Formula	Symmetry	Case	Theory	¹⁴N nuclear quadrupole coupling constant [MHz]	N↑ − N↓ in the atom's Voronoi cell [electrons]
wurtzite AlN	P63mc	Ca on Al's site next to Ti on Al's site, charge -1, spin 1/2, about Cs symmetry, nucleus: N with 2 Al at 1.84 Å, 1 Ti at 1.90 Å and 1 Ca at 2.26 Å, 1.9 Å from the atom with the most spin	r²SCAN on HSE06 geometries	0.54	-0.007